Calculated properties

Compound; System; Functional; Remark; Zero-point energy of the transition state minus that of the reactant state, with hydrogen [eV]; ZPE(TS) − ZPE(initial state), D isotope [eV]; Zero-point shift of the backward barrier, protium [eV]; Change in reverse barrier height due to zero-point energy, D case [eV]; ΔZPE of reaction for H [eV]; ΔZPE of reaction for D [eV]
regular network O atom close to the interface in model 2 of amorphous SiO₂ on amorphous InGaZnO₄; 1.3 Å into the amorphous InGaZnO4 from interface 2, total charge +1, reaction: O-H → H on another O, sought towards the channel's middle; DFT (r2SCAN); "one path at one site in one model; only H's modes are counted; not checked against measurements"; -0.146; -0.104; -0.145; -0.102; -0.002; -0.001
•N≡Ga2Al center near the Si₃N₄ interface with polar Al₀.₂₅Ga₀.₇₅N surfaces; 1.0 Å into the Al0.25Ga0.75N from interface 2, the N face, (000-1), of Al0.25Ga0.75N against Si3N4, total charge +1, reaction: N-H + H on an anion → bare N + H2; DFT (r2SCAN); "one path at one site in one model; the bonds that change differ from those named; the end was held apart, and is no minimum; a doubtful saddle; no saddle lies above both ends; more than one step, with one saddle converged; the path dips below its start; a lower spin state wasn't relaxed; only H's modes are counted; not checked against measurements"; -0.233; -0.165; 0.000; 0.000; -0.233; -0.165
regular Hf–O bond near the interface between amorphous In₃GaZn₂O₈ and amorphous HfO₂ on top of it; 0.8 Å into the amorphous HfO2 from interface 1, total charge 0, reaction: Hf-O + H2 → Hf-H + H-O; DFT (r2SCAN); "one path at one site in one model; only H's modes are counted, with one too many at the saddle; not checked against measurements"; -0.063; -0.044; -0.116; -0.082; 0.054; 0.038
an O vacancy near the interface of amorphous Al2O3 on amorphous InGaZnO4; 2.5 Å into the amorphous InGaZnO4 from interface 2, total charge +1, reaction: H in the O vacancy → the vacancy + H on a nearby anion; DFT (r2SCAN); "one path at one site in one model; an end point may not be fully relaxed; may include a change elsewhere in the stack; the end is hardly a minimum; more than one step, with one saddle converged; the products have a lower arrangement; only H's modes are counted, with one too many at the saddle; not checked against measurements"; -0.018; -0.013; -0.103; -0.073; 0.085; 0.060
near-interface Si dangling bond with three Si back-bonds at HfO₂/Si(001); 0.7 Å into the Si from interface 2, the lower (001) face of Si against HfO2, total charge 0, reaction: Si• + HCl → Si-Cl + H; DFT (r2SCAN); "one path at one site in one model; the released atom ends up bonded, not free; the products have a lower arrangement; only H's modes are counted; not checked against measurements"; -0.075; -0.053; -0.103; -0.073; 0.027; 0.019
O vacancy in the interface region of SiO₂ on Si(001), model 2; 0.3 Å into the amorphous SiO2 from interface 1, total charge 0, reaction: Si-Si + H2O → Si-OH + H-Si; DFT (r2SCAN); "one path at one site in one model; the bonds that change differ from those named; only H's modes are counted, with one too many at the saddle; not checked against measurements"; -0.024; -0.017; 0.079; 0.056; -0.103; -0.073
O vacancy in the near-interface region of amorphous HfO₂ on a single WSe₂ layer; 3.2 Å into the amorphous HfO2 from interface 1, total charge +1, reaction: H in the O vacancy → the vacancy + H on a nearby anion; r2SCAN+rVV10; "one path at one site in one model; an end point may not be fully relaxed; only H's modes are counted; not checked against measurements"; 0.059; 0.042; -0.039; -0.028; 0.098; 0.070
near-interface Si dangling bond (back bonds: 2 Si, 1 O) in Al₂O₃ on Si(001); 0.6 Å into the Si from interface 1, the upper (001) face of Si against Al2O3, total charge +1, reaction: Si-H + H on an anion → bare Si + H2; DFT (r2SCAN); "one path at one site in one model; only H's modes are counted; the same calculation in HSE06 missed its lab check"; -0.145; -0.102; 0.003; 0.002; -0.148; -0.105
an O vacancy near the interface of Al2O3 on GaN(0001); 1.1 Å into the amorphous Al2O3 from interface 1, the Ga face, (0001), of GaN against Al2O3, total charge 0, reaction: the O vacancy + H2 → 2 H on its cations; DFT (r2SCAN); "one path at one site in one model; only H's modes are counted, with one too many at the saddle; not checked against measurements"; -0.015; -0.011; 0.006; 0.005; -0.022; -0.015
In dangling bond with two P and one O back bonds near the interface between Al₂O₃ and In-terminated InP(001); 0.5 Å into the InP from interface 1, the upper cation-terminated (001) face of InP against Al2O3, total charge +1, reaction: In-H + H on an anion → bare In + H2; DFT (r2SCAN); "one path at one site in one model; an end point may not be fully relaxed; only H's modes are counted; not checked against measurements"; -0.107; -0.076; 0.037; 0.026; -0.143; -0.101
undercoordinated C atom with three Si neighbours near the interface of 4H-SiC/SiO₂ on the polar faces of the 4H-SiC; 0.8 Å into the 4H-SiC from interface 2, the C face, (000-1), of 4H-SiC against SiO2, total charge 0, reaction: C• + H2O → C-OH + H; DFT (r2SCAN); "one path at one site in one model; the released atom ends up bonded, not free; an end point may not be fully relaxed; the path dips below its start; only H's modes are counted; not checked against measurements"; -0.240; -0.170; -0.185; -0.131; -0.055; -0.039
O vacancy in the vicinity of the a-SiO₂/a-HfO₂ interface; 2.0 Å into the amorphous HfO2 from interface 1, total charge +2, reaction: H in the O vacancy + H on a nearby anion → the vacancy + H2; DFT (r2SCAN); "one path at one site in one model; may include a change elsewhere in the stack; only H's modes are counted; not checked against measurements"; -0.128; -0.091; -0.068; -0.048; -0.061; -0.043
regular Zn–O bond near the interface between amorphous InGa₃Zn₂O₈ and amorphous HfO₂ on top of it; 0.2 Å into the amorphous InGa3Zn2O8 from interface 2, total charge 0, reaction: Zn-O + H2 → Zn-H + H-O; DFT (r2SCAN); "one path at one site in one model; only H's modes are counted; not checked against measurements"; -0.061; -0.043; -0.125; -0.089; 0.065; 0.046
a regular Si-Si bond near the interface of SiO2 on Si0.5Ge0.5(001) strained to Si; 1.6 Å into the Si0.5Ge0.5 from interface 1, total charge 0, reaction: Si-Si + HF → Si-F + H-Si; DFT (r2SCAN); "one path at one site in one model; the products have a lower arrangement; only H's modes are counted; not checked against measurements"; -0.142; -0.100; -0.098; -0.070; -0.043; -0.031
dangling bond of O3≡Si• type near the SiO₂/Si₀.₇₅Ge₀.₂₅(110) interface (Si₀.₇₅Ge₀.₂₅ strained to Si); 4.3 Å into the amorphous SiO2 from interface 2, total charge 0, reaction: Si• + HF → Si-F + H; DFT (r2SCAN); "one path at one site in one model; only H's modes are counted; not checked against measurements"; -0.173; -0.123; 0.071; 0.050; -0.244; -0.173
a Ge dangling bond (backed by three O) near the interface of GeO2 on Ge(001); 3.7 Å into the amorphous GeO2 from interface 2, total charge 0, reaction: Ge• + HCl → Ge-Cl + H; DFT (r2SCAN); "one path at one site in one model; the released atom ends up bonded, not free; an end point may not be fully relaxed; more than one step, with one saddle converged; the path dips below its start; only H's modes are counted; not checked against measurements"; -0.127; -0.090; -0.096; -0.068; -0.032; -0.022